DFT results

Q: What does r2SCAN+rVV10 give for the removal of one surface atom as H2O(g) on initially adsorbate-free monoclinic ZrO2(001) (restructured, HF uptake of 2.8 molecules nm⁻²) (1.07 nm² cell) (remark: not checked against measurements; a rebuilt layer, which a real surface needn't reach; an upper bound)?
A: The E_removal (easiest site found, any ligands from the surface) is 2.10 eV.

Q: What does rev-vdW-DF2//r2SCAN+rVV10 give for the removal of one surface atom as Rh(g) on H/Rh(100) with 13.9 H atoms nm⁻² adsorbed on the originally clean surface (1.15 nm² cell) (remark: not checked against measurements; an upper bound; r2SCAN+rVV10's magnetism here may be an artefact)?
A: The E_removal (easiest site found, any ligands from the surface) is 7.53 eV.

Task: estimate the r2SCAN+rVV10 result for the removal of one surface atom as Co(g) on H/Co(0001) with 9.5 H atoms nm⁻² adsorbed on the originally clean surface (0.63 nm² cell) (remark: not checked against measurements; an upper bound).
Answer: E_removal (easiest site found, any ligands from the surface) 6.42 eV

Task: estimate the rev-vdW-DF2//r2SCAN+rVV10 result for the removal of one surface atom as TiF4(g) on fluorinated anatase TiO2(001), with 4.7 terminal F per nm², after adsorbing 1.6 HF per nm² (1.28 nm² cell) (remark: not checked against measurements; a rebuilt layer, which a real surface needn't reach; an upper bound).
Answer: E_removal (easiest site found, any ligands from the surface) 2.66 eV

Task: estimate the r2SCAN+rVV10 result for the removal of one surface atom as TiF4(g) on TiO2-ended tetragonal SrTiO3(001) after HF adsorption at 14.9 per nm² on the bare surface (1.21 nm² cell) (remark: not checked against measurements; a rebuilt layer, which a real surface needn't reach; an upper bound).
Answer: E_removal (easiest site found, any ligands from the surface) 3.47 eV

Q: What does HSE06//r2SCAN+rVV10 give for the removal of one surface atom as NH3(g) on reconstructed clean β-Si3N4(0001) surface after adsorption of 6.0 HF molecules per nm² (1.50 nm² cell) (remark: not checked against measurements; a rebuilt layer, which a real surface needn't reach; an upper bound)?
A: The E_removal (easiest site found, any ligands from the surface) is 5.73 eV.

Task: estimate the RPBE//r2SCAN+rVV10 result for the removal of one surface atom as Si(g) on Si(111), with one OH on each top Si atom (1.15 nm² cell) (remark: not checked against measurements; an upper bound).
Answer: E_removal (easiest site found, any ligands from the surface) 6.37 eV

Q: What does RPBE//r2SCAN+rVV10 give for the removal of one surface atom as GaBr3(g) on initially bare GaN(10-10), after replacing 4.1 N per nm² by 3 Br each (0.99 nm² cell) (remark: not checked against measurements; a rebuilt layer, which a real surface needn't reach; an upper bound)?
A: The E_removal (easiest site found, any ligands from the surface) is -0.12 eV.